Calculated properties

r²SCAN+rVV10 run on unsupported 6-cation-layer (010) slab cleaved from ferroelectric o-HfO2 (Pca21), polar axis c, 2×1 cell, bare, doped with 2 Y for Hf and 1 O vacancy per 53 Å² cell, dopants in the outermost cation layer at the face with the higher vacuum level before doping (remark: not checked against measurements) finished: ECN_av(Y) = 5.0, mean Y–ligand bond length = 2.197 angstrom, average Bader effective charge of Y = 2.18 e, closest Y···Y contact distance = 3.53 angstrom, minimum Y–oxygen vacancy separation = 2.08 angstrom, avg. bond-vector change (far from dopants) = 0.01 angstrom